Calculated properties

According to r²SCAN+rVV10, GaAlN2 (space group P3m1, #156) has a volume per atom of 10.8 Å³ per atom.

At the PBE level, Ba2IrCuGe2 (space group P21, #4) shows a volume per atom of 25.9 Å³ per atom.